Calculated properties

[HSE06] diamond (C), beryllium-vacancy complex (Vac_C–Be_C), charge +1, spin 1/2, about Cs symmetry, nucleus: C with 4 C at 1.54 to 1.57 Å, 2.44 Å from the atom with the most spin (remark: may not be the lowest state of this charge): principal ¹³C hyperfine value (smallest in size) = 9.65 MHz, principal ¹³C hyperfine value (middle in size) = 9.97 MHz, principal ¹³C hyperfine value (largest in size) = 17.3 MHz, core-polarization part of the isotropic ¹³C hyperfine coupling = -2.58 MHz
[HSE06-D3(BJ)//r2SCAN+rVV10] a-SiO2 with 4.1 OH/nm², etch step (*O)2SiF2 + HF(g) + NH3(g) → (*O)SiF3 + *OH + NH3(g) (HF breaking the Si-O back bond, with NH3 as the proton's relay), one Si at the site coordinated before the step to F at 1.58 and 1.58 Å and O at 1.59 and 1.61 Å, 1.45 nm² simulation cell (remark: not checked against measurements; one patch of a glass that a learned potential made; one site of one small amorphous model; the product is barely a minimum; the reference surface relaxed to a lower form; the surface is metastable, as it has a lower form): reaction energy (from the separated reactants to the adsorbed products, before desorption) = -1.09 eV